Calculated properties

[DFT-r2SCAN] HfSi2 [Cmcm, #63], free-standing [001] nanowire (d = 1.54 nm), wire stoichiometry Hf14Si28, 42 atoms in the 1D unit cell, temperature 300 K, axial current flow (remark: not checked against measurements; partly reconstructed from the ideal cut): ballistic conductance (Fermi level shifted by -0.2 eV) = 8.60 G₀, ballistic conductance (Fermi level shifted by -0.1 eV) = 6.88 G₀, ballistic conductance (Fermi level shifted by +0.1 eV) = 5.14 G₀, ballistic conductance (Fermi level shifted by +0.2 eV) = 5.07 G₀